Calculated properties

[PBE] Pt3Cd3Zn2 in Pmm2, No. 25 (remark: doubtful: it includes the strain energy of another functional's geometry): formation energy per atom = -0.18 eV per atom
[r2SCAN] Pt2Ni2GeSi3 in Pm (remark: doubtful: it includes the strain energy of another functional's geometry): formation energy per atom = -0.52 eV per atom